First-principles data

| formula | system | method | remark | result |
|---|---|---|---|---|
| bare copper(100) | reaction HfCp(NMe2)3 → C11H22HfN3* + H* (by C-H scission; HfCp(NMe2)3 = (cyclopentadienyl)tris(dimethylamido)hafnium), A = 1.01 nm² per cell | RPBE//r²SCAN+rVV10 | r2SCAN+rVV10 missed its lab check on barriers; crowded by its periodic images | saddle-point energy relative to the isolated reactants 3.13 eV |
| Ru(0001) + (2×2)-O_hcp at θ = 1/4 | tetrakis(dimethylamido)hafnium adsorbed on a full inhibitor layer of aniline (bound by aniline → C6H6N* + ½ H2; 4.0 per nm²), less one molecule per cell,, 1.76 nm² periodic slab, gas held at 10 Pa | transition-state theory on r²SCAN+rVV10 | not checked against measurements; with estimated vibrations | log10 of the equilibrium site occupancy (fraction of sites) by the intact molecule at 250 °C, neglecting reactions -4.7 |
| amorphous HfO2 with 6.7 OH/nm² | reaction C6H6N* + H2O → aniline + OH* at a full inhibitor layer of aniline (bound by aniline + OH* → C6H6N* + H2O; 4.2 per nm²), A = 1.19 nm² per cell | HSE06-D3(BJ)//r²SCAN+rVV10 | r2SCAN+rVV10 missed its lab check on layers' densities and losses; one patch of a glass that a learned potential made | reaction energy from the separated reactants to the adsorbed products -0.51 eV; reaction energy between isolated reactants and isolated products 0.04 eV; desorption energy of the gaseous by-product 0.55 eV |
| bare tungsten(110) | H2 adsorbed on a full inhibitor layer of trimethoxy(phenyl)silane (bound by SiPh(OMe)3 → SiC9H13O3* + ½ H2; 1.3 per nm²), A = 1.48 nm² per cell | transition-state theory on optB88-vdW//r²SCAN+rVV10 | r2SCAN+rVV10 missed its lab check on layers' densities and losses; some of the layer's molecules broke further as it was packed | Arrhenius Ea for molecular desorption at 250 °C 0.03 eV; lg(k_des/s⁻¹), molecular desorption, T = 150 °C 12.6; lg(k_des/s⁻¹), molecular desorption, T = 250 °C 12.7; lg(k_des/s⁻¹), molecular desorption, T = 350 °C 12.8; lg(k_des/s⁻¹), molecular desorption, T = 450 °C 12.8 |
| amorphous SiO2 with 4.1 OH/nm² | reaction O-H* + MoO2Cl2 → O-MoO2Cl* + HCl at a full inhibitor layer of (dimethylamino)dimethyl(3,3,3-trifluoropropyl)silane (bound by SiMe2(C2H4CF3)(NMe2) + H* → SiC5H10F3* + C2H7N; 2.1 per nm²), 1.45 nm² periodic slab, gas held at 10 Pa | transition-state theory on HSE06-D3(BJ)//r²SCAN+rVV10 | not checked against measurements; an unconfirmed saddle; one patch of a glass that a learned potential made; the slab has a lower form; with estimated vibrations | log10 of net reaction events per site per second at 250 °C, disregarding competing reactions -4.2; log10 of net reaction events per site per second at 400 °C, disregarding competing reactions -3.5; log10 of net reaction events per site per second at 550 °C, disregarding competing reactions -3.0 |
| bare Mo(110) | reaction MoO2Cl2 → MoOCl2* + O* at a full inhibitor layer of hexanethiol (bound by HexSH → C6H13S* + ½ H2; 5.9 per nm²), less one molecule per cell,, 1.54 nm² cell | r²SCAN+rVV10 | the inhibitors move aside, over an unknown barrier; the reference layer relaxed to a lower form | partial charge of the reacting O atom at the transition state from Bader analysis -1.12 e |
| pristine TiN(100) | reaction Ru(EtCp)(NC4H4) → C11H12NRu* + H* (by C-H scission, on the surface's metal atoms; Ru(EtCp)(NC4H4) = (ethylcyclopentadienyl)(pyrrolyl)ruthenium) at a full inhibitor layer of aniline (bound by aniline → C6H6N* + ½ H2; 4.5 per nm²), less one molecule per cell,, A = 1.78 nm² per cell | optB88-vdW//r²SCAN+rVV10 | not checked against measurements | saddle-point energy relative to the isolated reactants 0.30 eV; activation energy from the adsorbed state 1.06 eV; TS energy on the inhibited surface relative to that on the uninhibited surface, each at its best site 0.88 eV |